Simulation summary

## cubic Ir4ScSr (space group F-43m, No. 216)
DFT-r2SCAN results
formation energy: -0.5 eV per atom

## Ce3Al (space group P21/m)
DFT-r2SCAN results
formation energy: -0.2 eV per atom
experiment: Ce3Al (P63/mmc): formation enthalpy -22 kcal/mol, or -0.239 eV/atom (298 K)